Mn₂Pt₅Al [Pbam] | r2SCAN | nearest-neighbour Pt–Al distance: 2.57 Å | nearest-neighbour Mn–Pt distance: 2.67 Å
Hf₃Pt₄Zn₂ [C2/m] | r2SCAN | nearest-neighbour Pt–Zn distance: 2.57 Å | nearest-neighbour Hf–Pt distance: 2.73 Å
NaTlIn₂I₈ [I4̄m2] | r2SCAN+rVV10 | nearest-neighbour In–I distance: 2.73 Å | nearest-neighbour Na–I distance: 3.39 Å | nearest-neighbour Tl–I distance: 3.44 Å
Rb3Ca2PbBr9 [P-3m1] | r2SCAN+rVV10 | nearest-neighbour Ca–Br distance: 2.82 Å | nearest-neighbour Pb–Br distance: 2.94 Å | nearest-neighbour Rb–Br distance: 4.02 Å
ZnIn₈Sn₂ [C2/m] | r2SCAN | nearest-neighbour Zn–In distance: 2.82 Å | nearest-neighbour In–Sn distance: 3.11 Å
YB [Cmcm] | r2SCAN+rVV10 | NN B–B separation: 1.70 Å | nearest-neighbour Y–B distance: 2.61 Å
RbPmTe₂ [R3̄m] | r2SCAN+rVV10 | nearest-neighbour Pm–Te distance: 3.17 Å | nearest-neighbour Rb–Te distance: 3.62 Å
CaMgPt₂Al₂ [P3̄m1] | r2SCAN | nearest-neighbour Pt–Al distance: 2.53 Å | nearest-neighbour Mg–Al distance: 2.83 Å | nearest-neighbour Ca–Pt distance: 3.27 Å